Simulation summary

formula & space group & method & result \\
\hline
ErIrSi & #62 & r²SCAN & number of electrons in occupied 5d states per Er atom 2.2; occupied Er 5d band center relative to the Fermi level -2.99 eV; number of electrons in occupied 5d states per Ir atom 8.0; occupied Ir 5d band center relative to the Fermi level -3.28 eV; number of electrons in occupied 3p states per Si atom 2.9; occupied Si 3p band center relative to the Fermi level -3.80 eV \\
C13H15Cl4N3O2Sn & P-1 & r²SCAN+rVV10 & number of electrons in occupied 3p states per Cl atom 5.5; Cl 3p-band center vs. VBM (occupied states) -2.07 eV \\